DFT results

CaTlInPbBr6 in R3; DSH; calculated bandgap 4.63 eV
Ga$_5$Ni in I4/mcm, Cu$_\text{Ni}$ defect, 1 in 4; GGA-PBEsol; substitution energy 0.99 eV